Simulation summary

| Compound | Method | Remark | Reaction energy per H for filling the vacancy with H from H₂(g), standard deviation over sites (q = 0 empty, q = +1 filled, EF at CBM) [eV] | Reaction energy per H for filling the vacancy with H from H₂(g), standard deviation over sites (q = +2 empty, q = +1 filled, EF at CBM) [eV] |
|---|---|---|---|---|
| H_O in a-InGaSnZnO (In:Ga:Sn:Zn = 2:1:1:2) | HSE06 (relaxed in HSE06) | a learned potential made the glass; not checked against measurements | 0.31 | 0.52 |